First-principles data

When Si on Y's site next to a vacancy of Y in cubic Y2O3 in Ia-3 (charge -1, spin 1/2, on the Y site with 6 O at a mean 2.28 Å and the Y site with 6 O at a mean 2.28 Å, about C1 symmetry, nucleus: Y with 6 O at 2.24 to 2.33 Å, 4.96 Å from the atom with the most spin) is calculated with PBEsol on HSE06 geometries (remark: this charge is never the stable one; the isotropic part lacks core polarization), the isotropic hyperfine constant a of yttrium-89 is -0.81 MHz and the ⁸⁹Y uniaxial hyperfine constant (A∥ − a_iso)/2 is -0.83 MHz.